Task: estimate the HSE06+SOC result for holes in Bi3In5S12 (space group C2/m).
Answer: peak thermoelectric power factor per relaxation time at 300 K 5.6 ×10¹⁰ W/(m K² s), peak thermoelectric power factor per relaxation time at 600 K 7.2 ×10¹⁰ W/(m K² s) and peak thermoelectric power factor per relaxation time at 900 K 8.2 ×10¹⁰ W/(m K² s)

Q: What does DFT (r2SCAN) give for PrSn2 (space group Cmmm, No. 65)?
A: The a-axis resistivity at 300 K is 24 μΩ·cm, the electrical resistivity along the b axis at 300 K is 45 μΩ·cm and the c-axis resistivity at 300 K is 28 μΩ·cm.

Task: estimate the r2SCAN+U result for Cr2WF8 (space group P-1, No. 2) (calculated at 300 K).
Answer: median group velocity of heat-carrying phonons along the direction of lowest thermal conductivity 1.8 km s⁻¹ and median phonon scattering time for heat-carrying modes in the direction of poorest heat conduction 3.7 ps

Task: estimate the DFT (r2SCAN) result for MgHgS2 (space group Cm, No. 8) (calculated at 300 K).
Answer: a-axis lattice thermal conductivity 1.2 W m⁻¹ K⁻¹, lattice contribution to the b-axis thermal conductivity 2.8 W m⁻¹ K⁻¹ and lattice thermal conductivity along the c axis 1.0 W m⁻¹ K⁻¹

Q: What does DFT (r2SCAN) give for YAgCr2O8 (space group I-4, No. 82) (calculated at 300 K)?
A: The wavenumber below which vibrational modes carry 50% of the heat current is 59 1/cm and the wavenumber below which vibrational modes carry 90% of the heat current is 250 1/cm.

Q: What does r2SCAN+U and HSE06 give for Li2NiW2O8 (space group P-1, No. 2)?
A: The strongest infrared line wavenumber is 801 1/cm, the band strength A of the most intense IR absorption is 1841 km/mol, the total IR intensity is 11211 km/mol and the maximum polar LO phonon wavenumber is 969 1/cm.

Q: What does r2SCAN and r2SCAN+rVV10 give for SiNF (space group Pmn21, No. 31)?
A: The refractive index for light polarized along the a axis is 1.756, the refractive index for light polarized along the b axis is 1.563 and the refractive index for light polarized along the c axis is 1.733.

Q: What does DFT (r2SCAN) give for ZnSeO4 (space group Cmcm, No. 63) (calculated at 600 K)?
A: The lattice thermal conductivity (kL) is 1.8 W m⁻¹ K⁻¹, the monoisotopic lattice thermal conductivity is 1.8 W m⁻¹ K⁻¹, the lattice thermal conductivity κL for 100 nm grains is 1.7 W m⁻¹ K⁻¹, the phonon thermal diffusivity is 0.59 mm²/s, the constant-volume heat capacity is 3.10 MJ/(m³ K) and the heat-capacity-weighted anharmonic linewidth (% of frequency) is 7.3.